Computed values

With HISS, we obtain for H at an interstitial site in amorphous In-Zn oxide (In:Zn = 1:5 at. ratio) (remark: a learned potential made the glass; not checked against measurements; some of its traps are shallow in r2SCAN, and may ionise in a larger cell) a standard deviation over sites of the energy difference ΔE (hydroxyl adjacent to two trapped electrons minus hydride) at charge -1 of 0.43 eV.
With DD-PBE0, we obtain for H at an interstitial site in amorphous In-Zn oxide (In:Zn = 5:1 at. ratio) (remark: a learned potential made the glass; not checked against measurements; some of its traps are shallow in r2SCAN, and may ionise in a larger cell) a standard deviation over sites of the energy difference ΔE (hydroxyl adjacent to two trapped electrons minus hydride) at charge -1 of 0.38 eV.
With DD-PBE0, we obtain for H_i in a-Ga₂O₃ (remark: a learned potential made the glass; not checked against measurements; some of its traps are shallow in r2SCAN, and may ionise in a larger cell) a standard deviation over sites of the energy difference ΔE (hydroxyl adjacent to two trapped electrons minus hydride) at charge -1 of 0.47 eV.
With r2SCAN, we obtain for interstitial H in amorphous In-Ga-Zn oxide (In:Ga:Zn = 3:1:1) (remark: a learned potential made the glass; not checked against measurements; some of its traps are shallow in r2SCAN, and may ionise in a larger cell) a standard deviation over sites of the energy difference ΔE (hydroxyl adjacent to two trapped electrons minus hydride) at charge -1 of 0.34 eV.